Calculated properties

Calculations on an O atom (bonded to 1 In and 2 Ga; 1.97 Å from the defect) at interstitial H (charge -1; as a hydroxyl; nearest metals Ga at 2.3 Å, Ga at 2.4 Å, Ga at 3.0 Å, Ga at 3.0 Å and Ga at 3.1 Å) in low-density a-InGaZnO4 model with ρ = 5.53 g·cm⁻³ with LAK on r²SCAN geometries (remark: such values missed their lab check; a learned potential made the glass; metals trap two of the electrons, and in HSE06 such forms are almost never as stable as charge +1; includes a lasting rearrangement of the glass) yield a quadrupole coupling C_Q of ¹⁷O of 4.12 MHz.